Simulation summary

[r2SCAN with half a core hole] a-InGaZnO4 (cooling rate 270 K/ps), O atom (of a hydroxyl; neighbours Ga at 1.93 Å (which has 4 O), In at 2.35 Å (6 O); H at 0.975 Å; 0.97 Å from the defect) at interstitial H (charge +1; as a hydroxyl; nearest metals Ga at 2.4 Å, In at 2.6 Å, In at 2.8 Å, Zn at 2.9 Å and Ga at 3.1 Å), 1 eV line broadening, absolute energy scale set by the measured peak of ZnO (remark: such values missed their lab check; a learned potential made the glass): onset of the O K-edge absorption (where the cross-section reaches 0.25 Mb) = 533.82 eV, centroid of the O K-edge absorption (over 528 to 548 eV) = 539.43 eV, peak energy of the O K-edge absorption (1st of 2 peaks) = 535.9 eV, peak energy of the O K-edge absorption (2nd of 2 peaks) = 545.4 eV
[r2SCAN with a full core hole] a-InGaZnO (In:Ga:Zn = 1:4:1), O atom (neighbours Ga at 1.80 Å (which has 3 O), Ga at 1.95 Å (5 O), Zn at 1.95 Å (4 O); 2.7 Å from the defect) at an O vacancy (charge +2; the missing O was bonded to 1 In, 1 Ga and 1 Zn; nearest metals Ga at 2.4 Å, Zn at 2.6 Å, In at 2.6 Å, Ga at 2.8 Å and Ga at 2.9 Å), 1 eV line broadening, absolute energy scale set by the measured peak of ZnO (remark: such values missed their lab check; a learned potential made the glass): onset of the O K-edge absorption (where the cross-section reaches 0.25 Mb) = 531.34 eV, centroid of the O K-edge absorption (over 528 to 548 eV) = 538.71 eV, peak energy of the O K-edge absorption (1st of 4 peaks) = 531.8 eV, peak energy of the O K-edge absorption (2nd of 4 peaks) = 533.4 eV, peak energy of the O K-edge absorption (3rd of 4 peaks) = 535.2 eV, peak energy of the O K-edge absorption (4th of 4 peaks) = 539.3 eV
[r2SCAN with half a core hole] a-InGaO (In:Ga = 1:5), O atom (neighbours Ga at 1.95 Å (which has 5 O), In at 2.08 Å (5 O), In at 2.09 Å (6 O), Ga at 2.27 Å (5 O)), pristine, quenched model 1, 1 eV broadening, energies calibrated against the measured ZnO peak (remark: such values missed their lab check; a learned potential made the glass): onset of the O K-edge absorption (where the cross-section reaches 0.25 Mb) = 532.01 eV, centroid of the O K-edge absorption (over 528 to 548 eV) = 539.08 eV, peak energy of the O K-edge absorption (1st of 3 peaks) = 534.2 eV, peak energy of the O K-edge absorption (2nd of 3 peaks) = 540.1 eV, peak energy of the O K-edge absorption (3rd of 3 peaks) = 542.3 eV
[r2SCAN with a full core hole] a-InZnO (In:Zn = 1:5), O atom (neighbours Zn at 1.90 Å (which has 4 O), Zn at 1.93 Å (4 O), Zn at 1.95 Å (4 O), Zn at 1.97 Å (4 O)), pristine, quenched model 5, 1 eV broadening, energies calibrated against the measured ZnO peak (remark: such values missed their lab check; a learned potential made the glass): onset of the O K-edge absorption (where the cross-section reaches 0.25 Mb) = 532.39 eV, centroid of the O K-edge absorption (over 528 to 548 eV) = 539.19 eV, peak energy of the O K-edge absorption (1st of 3 peaks) = 537.1 eV, peak energy of the O K-edge absorption (2nd of 3 peaks) = 543.8 eV, peak energy of the O K-edge absorption (3rd of 3 peaks) = 547.0 eV